r²SCAN run on langasite-type STGS finished: CBM effective mass = 0.70 m0
r2SCAN+rVV10 run on anti-Ruddlesden-Popper Ba4OSb2 finished: first-neighbor distance r(Ba–O) = 2.62 Å, first-neighbor distance r(Ba–Sb) = 3.50 Å